First-principles data

formula; space group; case; method; remark; ²⁷Al quadrupolar coupling constant [MHz]
wurtzite AlN; P63mc; B on Al's site next to a vacancy of N, charge +2, spin 1/2, about Cs symmetry, nucleus: Al with 4 N at 1.88 to 1.91 Å, 3.0 Å from the atom with the most spin, mean of 2 alike; DD-PBE0 on HSE06 geometries; the sign means little, as η is near 1; -2.26